* (001)-oriented monoclinic scandium vanadium carbide Sc4V6C9 surface (C2/m, No. 12): r2SCAN meta-GGA work function Φ 3.07 eV